DFT results

DFT (r2SCAN) gives Li3Al(BO3)2 (space group P-1) (at 600 K) a Λ_median of heat-carrying phonons of 13 nm, a v_median of heat-carrying phonons of 3.8 km/s and a median relaxation time τ of the heat carriers of 2.5 ps.